First-principles data

CsAuNH3 in C2/c, #15 was studied in HSE, where its calculated maximum gap around the Fermi energy equals 0.801 eV and its calculated energy gap between occupied and unoccupied states equals 0.801 eV.
KScO2 (11-20) in P6_3/mmc, #194 (4.8 Å thin film) was studied in HSE, where its calculated lowest direct bandgap equals 3.207 eV.
Within HSE, the (100) surface of RbNaS in P4/nmm (4.7 Å film) is found to have a calculated lowest direct bandgap of 2.191 eV.
Within r²SCAN, TaRuNiSi3 in Cm, #8 is found to have a unit-cell edge length a of 6.817 Å, a lattice constant b of 3.933 Å, a c-axis lattice parameter of 7.116 Å, a crystallographic density Dx of 7.807 g/cm3, a mean distance to the closest neighbouring atom of 2.418 Å and an average distance from Ta to its 10 nearest neighbors of 2.678 Å.
Np2Rh2In (100) in P4/mbm, #127 (7.5 Å thin film) was studied in GGA-PBEsol, where its electronic density of states near the Fermi level (within about 0.2 eV) equals 2.809 states/eV per atom, its spin polarization ratio near the Fermi energy equals 75.81 % and its maximum local spin moment equals 3.429 μB.
Within r²SCAN, MgPd5Ag4 (101) in P4/mmm, #123 (12.3 Å thin film) (remark: doubtful) is found to have an E_vac − EF of 4.41 eV.
Within r2SCAN+SOC, YRh2Sn (100) in I4/mmm, #139 (11.1 Å thin film) (remark: doubtful: it includes the strain energy of another functional's geometry) is found to have a surface energy σ of 1.22 J/m2.
La3Ru2 in R-3c, #167 was studied in GGA-PBEsol, where its electronic density of states near the Fermi level (within about 0.4 eV) equals 0.692 states/eV per atom.
Within LAK, an aluminum atom occupying a germanium lattice site in a sheet of germanium monoxide (Al doping level: 25%) (remark: doubtful) is found to have an EA of 2.96 eV.
Within SevenNet-l3i5 (machine-learned potential), the neutral silicon vacancy (site 1 of 3) in Ge3Si in P3, #143 (72-atom supercell, Ge-rich conditions) is found to have a ΔEf of 1.81 eV.
Within r2SCAN+SOC, Ga2AlN2P (100) in Imm2, #44 (8.5 Å thin film) is found to have an ionization energy of 5.64 eV.
A (100) film of BaMgAsF (about 11 Å thick (on the ordered crystal's own axes), with Bi for the outermost As) was studied in HLE16, where its calculated lowest direct bandgap equals 1.033 eV.
Within r²SCAN, TiHf2NbC4 in P2/m is found to have an electronic density of states near the Fermi level (within about 0.4 eV) of 0.228 states/eV per atom.
HfCoSi (001) in Pnma, #62 (3.5 Å thin film) was studied in GGA-PBEsol, where its E_vac − EF equals 3.72 eV.
The (11-20) surface of LaGa2Ge2 in P-3m1 (4.4 Å film) was studied in HSE (remark: doubtful: it includes the strain energy of another functional's geometry), where its surface energy σ equals 0.78 J/m2.
Within HSEsol, PtNi8 (100) in I4/mmm, #139 (7.5 Å thin film) (remark: doubtful: the cells may be in different spin or electronic states, so their differences needn't come from the stated change) is found to have a total magnetic moment per atom of 0.82 μB/atom.